Simulation summary

| formula | symmetry | system | method | remark | relative resistivity change in a transverse magnetic field (orbital effect, averaged over three axes, B times mean free path of 100 T nm) [%] | relative resistivity change in a transverse magnetic field (orbital effect, averaged over three axes, B times mean free path of 1000 T nm) [%] | orbital Δρ$_{∥}$/ρ$_{0}$ averaged over three axes at Bℓ = 100 T·nm [%] | orbital Δρ$_{∥}$/ρ$_{0}$ averaged over three axes at Bℓ = 1000 T·nm [%] |
|---|---|---|---|---|---|---|---|---|
| delafossite platinum cobaltate | - | DFT-r2SCAN optimised crystal structure | r²SCAN + spin-orbit coupling + Boltzmann transport with a constant mean free path | not checked against measurements | 0.23 | 14 | 0.055 | 1.0 |
| ZrIn$_{2}$ | I4$_{1}$/amd, tetragonal | DFT-r2SCAN optimised crystal structure | PBEsol + Boltzmann transport with a constant mean free path | not checked against measurements | 3.7 | 70 | 1.5 | 28 |
| D024 TiPt$_{3}$ | - | DFT-r2SCAN optimised crystal structure | HSE06 + Boltzmann transport with a constant mean free path | not checked against measurements | 2.7 | 110 | 0.42 | 5.2 |
| ZrCuGe | Pnma, orthorhombic | r²SCAN geometry, b < a < c setting | r²SCAN + spin-orbit coupling + Boltzmann transport with a constant mean free path | not checked against measurements | 2.4 | 53 | 0.97 | 21 |